Calculated properties

gaseous CH3N(CH3)CH2CHCH2, 10 Pa diluted in 100 Pa N2 by unimolecular rate theory on CCSD(T)//PBE0-D3(BJ) (remark: the same calculation in ωB97M-V missed its lab check on main-group rates; faster routes may be missing; the program warned about an electronic state) → log10(k_max / s⁻¹) for total one-step unimolecular decomposition at 100 °C, with k_max an upper bound -18.2, log10(k_max / s⁻¹) for total one-step unimolecular decomposition at 400 °C, with k_max an upper bound -1.4
gaseous RuI3, 10 Pa diluted in 100 Pa N2 by unimolecular rate theory on CCSD(T)//PBE0-D3(BJ) (remark: the same calculation in ωB97M-V missed its lab check on main-group rates; the program warned about an electronic state; spin-orbit coupling is treated only roughly) → log10(k_max / s⁻¹) for total one-step unimolecular decomposition at 100 °C, with k_max an upper bound -9.7, log10(k_max / s⁻¹) for total one-step unimolecular decomposition at 200 °C, with k_max an upper bound -5.4, log10(k_max / s⁻¹) for total one-step unimolecular decomposition at 300 °C, with k_max an upper bound -2.6, log10(k_max / s⁻¹) for total one-step unimolecular decomposition at 400 °C, with k_max an upper bound -0.7, minimum possible temperature for the overall single-step unimolecular decomposition rate to reach 0.01 s⁻¹ 330 °C